Calculated properties

With HSE06, we obtain for near-interfacial V_O in an amorphous Al2O3/InGa3Zn2O8 bilayer, both layers amorphous (site in the amorphous InGa3Zn2O8 film, 5.0 Å off interface 1, bonds to 2 gallium and 2 zinc) (remark: one site in one model; one charge is only metastable; the glass itself may hold the carrier; includes a wider rearrangement of the stack; not converged with the cell's size; a lower structure may be missing; this method missed its lab check; includes rebonding) a Franck–Condon (vertical) transition level from charge +1 to +2, above Ev of a-InGa3Zn2O8 of 0.60 eV, an energy gained by relaxing the defect in charge state +2 from the geometry of charge state +1 of 2.42 eV and a ΔQ between the relaxed geometries of charge states +2 and +1 of 11.9 amu^½ Å.